First-principles data

1. zinc-blende SiGe, (110) slab, 9.8 Å film, hydrogen-capped: DFT-PBE ionization energy 4.59 eV